* RuIrO4 (I41md), neutral Ru vacancy, 24-atom cell, from the pure elements: GGA-PBEsol defect formation energy 3.7 eV
* AlFe2Ge (Pm-3m), Al_Ge[0] (site 2 of 2), 32-atom cell, from the pure elements: GGA-PBEsol defect formation energy -0.5 eV
* NbSi2 (P3112), Nb_Si[0], 27-atom cell, Si-rich: MACE-MPA-0 (machine-learned potential) defect formation energy 3.4 eV
* Bi2Au3Na2Rb (R-3m), v_Na[0], 32-atom cell, from the pure elements: vdW-DF3-opt2 (remark: doubtful) defect formation energy 1.1 eV